Calculated properties

We ran rev-vdW-DF2 on IrF₂ on Ir(111) and found that its shortest Ir(adsorbate)–Ir(surface) bond length is 2.42 Å and its internal Ir-F bond length of the adsorbate is 1.92 Å.